gaseous TiH⁻, triplet, anion of: titanium monohydride
functional: ωB97X-D3(BJ)
r(Ti-H): 1.869 Å

amorphous InGaZnO4, O atom (of a hydroxyl; neighbours Zn at 1.96 Å (which has 4 O), Zn at 2.14 Å (5 O), Ga at 2.30 Å (6 O); H at 0.983 Å; 0.98 Å from the defect) at interstitial H (charge +1; as a hydroxyl; nearest metals Ga at 2.5 Å, Zn at 2.5 Å, Zn at 2.7 Å, Ga at 2.8 Å and Ga at 3.0 Å), 1 eV broadening, energy scale calibrated to ZnO's measured peak
functional: LAK with a full core hole on r2SCAN geometries
remark: such values missed their lab check; a learned potential made the glass; includes a lasting rearrangement of the glass
O K-edge XANES onset energy at σ = 0.25 Mb: 533.59 eV
center of gravity of the O K-edge absorption from 528 to 548 eV: 539.47 eV
O K-edge XAS peak position (1st of 2 peaks): 536.5 eV
O K-edge photoabsorption peak location (no. 2 of 2): 538.8 eV

gaseous CoF4, name: cobalt tetrafluoride
functional: ωB97X-D3(BJ)
zero-point energy: 0.240 eV
smallest harmonic wavenumber: 180 cm^-1
highest harmonic vibrational frequency: 735 cm^-1

clean Mo(110) surface, reaction MoCl5 → MoCl5* (between the inhibitors) at a full inhibitor layer of pivalic acid (bound by tBuCOOH → C5H9O* + O* + ½ H2; 2.6 per nm²), 1.54 nm² cell
functional: rev-vdW-DF2//r2SCAN+rVV10
remark: not checked against measurements; the top may be a constrained point on the way into the layer
transition-state energy relative to the separated reactants: -0.35 eV

amorphous gallium zinc oxide with an atomic Ga:Zn ratio of 1:2, metal with a share of the trapped electrons at an O vacancy (charge 0)
functional: LAK ΔSCF on r2SCAN geometries
remark: not checked against measurements; a learned potential made the glass; some sites include a lasting rearrangement of the glass
site-averaged Ga 2p CLS (9 Ga sites, site BE minus mean Ga BE in the defect-free film): -0.21 eV
Ga 2p binding energy minus its mean value in the defect-free film (minimum over 9 Ga sites): -0.49 eV
maximum ΔEB(Ga 2p) over 9 Ga-occupied sites, referenced to the mean for Ga in the defect-free film: 0.09 eV
1σ spread of the Ga 2p core-level binding-energy shift over 9 sites where that atom is Ga: 0.19 eV

dissociation of gaseous TiO(OH)2 into TiO(OH) and OH
functional: CCSD(T)//ωB97X-D3(BJ)
remark: not checked against measurements; some of this molecule's thresholds have a large triples correction
BDE at 0 K: 5.53 eV

an O vacancy near the interface of amorphous Al2O3 on amorphous InGa3Zn2O8, 6.7 Å into the amorphous InGa3Zn2O8 from interface 2, total charge 0, reaction: the O vacancy + H2 → 2 H on its cations
functional: r2SCAN meta-GGA
remark: one path at one site in one model; not checked against measurements
forward barrier height: 1.14 eV
barrier height for the reverse reaction: 0.84 eV
energy change of the reaction (products minus reactants): 0.31 eV

one N2 molecule on free-standing monolayer h-BN with a triangular nine-atom hole (six B and three N) whose 9 rim atoms each carry one H
functional: r2SCAN+rVV10
remark: r2SCAN+rVV10 missed its lab check on the few such cases measured; a lower path may be missing
permeation transition-state energy relative to the gas phase: 0.044 eV
diffusion barrier through the sheet, starting from the physisorption site: 0.185 eV

ZrO2 with the monoclinic P21/c structure, Cd acceptors on 3.12% of the cation sublattice, O-site vacancies (1.56%) providing charge compensation, stress-free, one quasi-random Zr31CdO63 cell
functional: HSE06 hybrid DFT
remark: not checked against measurements
direction-averaged optical permittivity: 4.48

inward hydrogen diffusion at RuAl(100) (Al-terminated), the most weakly bound atom of an adsorbed layer of 9.8 H atoms/nm² (7 per cell), with the others left on the surface, from its most stable site on the surface to that up to 2.15 Å deep
functional: rev-vdW-DF2
remark: not checked against measurements
overall classical barrier height (ZPE excluded): 1.00 eV
ZPE correction to Ea: 0.04 eV
attempt frequency at 300 °C: 6.2e+12 s⁻¹

splitting of surface-bound SiH2N(CH3)2 into surface-bound SiHN(CH3)2 and one hydrogen adatom on the silicon/titanium-terminated (131) face of C54 TiSi2 (a-axis shortest, c-axis longest)
functional: harmonic transition-state theory on r2SCAN+rVV10//rev-vdW-DF2
remark: the same calculation in rev-vdW-DF2 missed its lab check on barriers
log10 of the forward rate constant in s⁻¹ at 200 °C: 5.3
log10 of the forward rate constant in s⁻¹ at 300 °C: 6.8
log10 of the forward rate constant in s⁻¹ at 400 °C: 7.9
log10 of the reverse rate coefficient in s⁻¹ per surface site at 300 °C, for unit coverages of the reacting species: 6.3

Si segregated at the Σ9 (114)[1-10] symmetric tilt grain boundary in fcc Ir, substituting for Ir 1.6 Å from the boundary plane, one solute atom per 1.25 nm²
functional: r2SCAN meta-GGA
remark: this method missed its lab check
impurity segregation energy with respect to the substitutional position in bulk Ir (negative = attractive): -0.55 eV

wurtzite ZnO (space group P63mc, hexagonal), interstitial Ni atom (Ni_i)
functional: HSE06 hybrid DFT
remark: a lower state may be missing; less sure for a partly filled d or f shell; the host's gap may be too narrow; this method missed its lab check
(+2/+1) charge transition level above the VBM: 2.30 eV
(+2/+1) charge transition level below the CBM: 0.24 eV

amorphous mixed oxide of indium, gallium and zinc in the atomic proportions 2:3:1, O atom (neighbours Ga at 1.81 Å (which has 3 O), Ga at 1.86 Å (4 O), In at 2.23 Å (6 O); 3.09 Å from the defect) at an O vacancy (charge +1; the missing O was bonded to 2 In and 2 Ga; nearest metals Ga at 1.9 Å, In at 2.0 Å, In at 2.6 Å, Ga at 2.7 Å and Zn at 3.0 Å)
functional: HSE06 on r2SCAN geometries
remark: a learned potential made the glass; this form is never the stable one in HSE06
s-orbital spin population in the atom's PAW sphere: 0.007 electrons
p component of the local spin magnetization in the PAW sphere: 0.081 electrons

substrate-free ZrO2 film 6 cation layers thick, cut parallel to the (010) plane of the antipolar Pbca crystal, indexed on a 10.1 × 5.3 × 5.1 Å cell, at +3% biaxial strain, bare
functional: one-shot HSE06 on r2SCAN+rVV10 orbitals and geometries
remark: this method missed its lab check; it may have no barrier to the lower form; only metastable; the k-mesh can miss a band edge
mean bulk-based ionization potential (IP) of the top and bottom surfaces: 8.88 eV

hydroxylated anatase TiO2(001) bearing 4.7 terminal OH groups per nm², etch step *Ti + *OH + HCl(g) + H2O(g) → *Ti-Cl + H2O(g) + H2O(g) (HCl turning OH into H2O, with H2O as the proton's relay), 1.28 nm² cell
functional: RPBE//r2SCAN+rVV10
remark: not checked against measurements
initial-state coadsorption energy E_coads for both molecules (negative values indicate binding): -0.55 eV
reaction energy from the separated reactants to the separated products: -0.06 eV
reaction energy from the separated reactants to the adsorbed products, before desorption: -0.37 eV
desorption energy of the two gaseous products together: 0.31 eV